[hybrid DFT (HSE06)] two-layer pseudowollastonite (CaSiO₃): theoretical band gap E_g = 6.55 eV
[hybrid DFT (HSE06)] BeAl2O4 in Pnma: theoretical band gap E_g = 8.33 eV [measured: band gap = 9.0 eV (approximate value)]